First-principles data

glassy InGaZnO4, O atom (of a hydroxyl; neighbours In at 2.14 Å (which has 6 O), Zn at 2.21 Å (6 O); H at 0.981 Å; 0.98 Å from the defect) at interstitial H (charge +1; as a hydroxyl; nearest metals Zn at 2.5 Å, Zn at 2.5 Å, In at 2.6 Å, In at 2.8 Å and In at 3.1 Å)
functional: LAK with a full core hole on r2SCAN geometries
remark: such values missed their lab check; a learned potential made the glass; includes a lasting rearrangement of the glass
O K-edge absorption onset shift relative to the same atom without the defect: 1.21 eV
defect-induced shift of the same atom's O K-edge absorption centroid: 0.73 eV